With DFT-PBE, we obtain for a neutral missing palladium atom in lanthanum palladium arsenide (LaPd2As2) in I4/mmm (25-atom cell, from the pure elements) a formation energy of 0.53 eV.
With MACE-MPA-0 (machine-learned potential), we obtain for SrPbSnTiO6 in P4mm a volume of 13.3 Å³ per atom.
With r2SCAN+D3(BJ)-ATM, we obtain for the (100) surface plane of thorium gallium silicide (ThGaSi) in I-4m2 (4.2 Å film) (remark: doubtful) a density of states within about 0.2 eV of the Fermi level of 0.249 states/eV per atom.
With rev-vdW-DF2, we obtain for ordered Mo0.5W0.5Se0.5Te1.5 in Pmm2 an energy of mixing from Mo2SeTe3 and W2SeTe3 in the Pmm2 structure of -3.340 meV/atom.